Calculated properties

Compound	Space group	System	Theory	Result
LaSc$_{5}$Zn$_{4}$ (1 0 1) surface	P4/mmm	13.1 Å film	r2SCAN+SOC	density of states within about 0.2 eV of the Fermi energy 1.036 states/eV per atom
NpRh$_{2}$Ge$_{2}$	I4/mmm	-	DFT (PBEsol)	lattice constant a 4.048 angstrom; c-axis lattice parameter 10.43 angstrom; crystallographic density D$_{x}$ 11.43 g cm⁻³; average nearest-neighbor distance ⟨d$_{NN}$⟩ 2.573 angstrom; minimum atomic pair distance r$_{min}$ 2.435 angstrom